crystal & system & method & remark & resonant phonon-scattering frequency [THz] \\
\hline
4H-silicon carbide & Co incorporated on the Si sublattice ($\mathrm{Co_{Si}}$), 4H polytype, hexagonal (h) Si site, charge +1 & HSE06 (partly with r2SCAN force constants) + T-matrix & not checked against measurements; the defect's scattering is probably a little low; a weak resonance can come from the cell's size; from a small supercell, whose images affect the defect strongly & 6.6 \\